Ba5Sb2O2 in C2/m by DFT (PBEsol) -> average volume per atom 32.7 Å³/atom
orthorhombic YAlN₂ in Pna2₁, (100) face, 11.9 Å slab by r2SCAN meta-GGA -> surface energy σ 1.51 J/m²